| Compound | Space group | System | Functional | Remark | VBM depth below vacuum [eV] | measured |
|---|---|---|---|---|---|---|
| monoclinic Ga3AlN4(010) surface | Cm | 6.4-Å-thick slab | r²SCAN | - | 6.1 | - |
| beta-gallium(II) sulfide | - | two-dimensional crystal, 2 monolayers | PBE+D3(BJ) | - | 5.9 | GaS (P63/mmc): ionisation energy = 6.5 eV |
| gray arsenic | R-3m | two-dimensional crystal, 1-layer-thick film | HSE | - | 5.7 | - |
| monoclinic BiSbSe2Te | P2/m | two-dimensional crystal, 2 monolayers | rSCAN | - | 5.5 | - |
| orthorhombic In3PSb2(010) surface | Imm2 | 20.1-Å-thick slab | revTPSS | - | 4.6 | - |
| AlBN2 | - | two-dimensional crystal | PBE+D4 | - | 5.3 | - |
| GeSb2Te4 | - | sheet | HSE06@PBE | - | 5.1 | - |
| InGaSbAs | P3m1 | (11-20) surface, 6.6 Å film | GGA-PBE | - | 5.0 | - |
| monoclinic SnGeS2Se2 | Pm | two-dimensional crystal, 2 monolayers | GGA-PBEsol | doubtful | 6.1 | - |
| monoclinic AuAlC2N4(010) surface | C2/m | 6.3-Å-thick slab | GGA-PBEsol | - | 5.9 | - |
| Sc6Se3Te4S2 | - | two-dimensional crystal | HSE03 | doubtful | 6.0 | - |
| monoclinic Ge2N2O(010) surface | Cc | 8.1-Å-thick slab | GGA-PBE | - | 6.6 | - |
| BiSb3Se4Te2 | - | two-dimensional crystal | DFT-LDA | doubtful | 5.7 | - |
| Sr2NI | R-3m | (11-20) surface, 7.9 Å film | PBEsol+D3(BJ) | - | 2.5 | - |
| orthorhombic W2S3Se | Pmn2_1 | two-dimensional crystal, 1-layer-thick film | HSE | doubtful | 6.1 | - |
| trigonal CaCd2As2(11-20) surface | P-3m1 | 8.7-Å-thick slab | GGA-PBEsol | - | 4.2 | - |
| rhombohedral indium monotelluride | R3m | two-dimensional crystal, 2 monolayers | PBE+D3(BJ) | - | 5.0 | - |
| 1T-platinum diselenide | - | two-dimensional crystal, 1-layer-thick film | vdW-DF-C09 | - | 5.8 | - |
| PtS2 | P-3m1 | sheet, 1 layer | DFT-LDA | - | 6.6 | - |
| bismuth(III) sulfide | - | two-dimensional crystal | GGA-PBE | - | 5.9 | - |
| orthorhombic GaAlN2(100) surface | Pmn2_1 | 9.4-Å-thick slab | PBE+D3 | - | 5.9 | - |
| α-quartz silicon dioxide(0001) surface | P3_121 | 9.1-Å-thick slab | LAK | - | 8.8 | SiO2 (amorphous): ionisation energy = 9.4 eV |
| monoclinic Si4C3Ge(010) surface | Cm | 6.4-Å-thick slab | GGA-PBEsol | - | 4.9 | - |
| monoclinic aluminium chloride | C2/m | two-dimensional crystal, 3 monolayers | PBE+rVV10L | - | 7.8 | - |
| monoclinic hafnia(010) surface | P2_1/c | 10.4-Å-thick slab | PBE0@PBE | - | 5.3 | - |
| trigonal lanthanum lutetium oxide(11-20) surface | P3m1 | 7.5-Å-thick slab | PBE+D3 | - | 4.0 | - |
| titania-II(010) surface | - | 11.0-Å-thick slab | HSE | - | 8.1 | TiO2 (phase not stated): ionisation energy = 7.3 eV |
| rhombohedral RbYS2(11-20) surface | R-3m | 6.1-Å-thick slab | HSE06@PBE | - | 4.8 | - |
| In2Al3Sb5 | R3m | (11-20) surface, 9.0 Å film | GGA-PBE | - | 4.8 | - |
| rhombohedral bismuth(III) telluride | R-3m | two-dimensional crystal, 3 monolayers | HSE06@PBE | - | 5.0 | Bi2Te3 (R-3m): ionisation energy = 5.3 eV (photoemission threshold) |
| InGaSe2 | R3m | sheet, 3 layers | PBE+D3(BJ) | doubtful | 5.1 | - |
| N-phase sodium niobium oxide(11-20) surface | - | 5.5-Å-thick slab | PBE0@PBE | - | 7.3 | - |